Computed values

LaRhSi [P4/nmm]; SevenNet-0 (machine-learned potential); bulk modulus 60 GPa
V4SiSnC2 [P-6m2]; PBEsol; bulk modulus 189 GPa
CuNiRhTa [I-4m2]; MACE-MPA-0 (machine-learned potential); bulk modulus 227 GPa
LuCuGa [P63/mmc]; HSE06; bulk modulus 86 GPa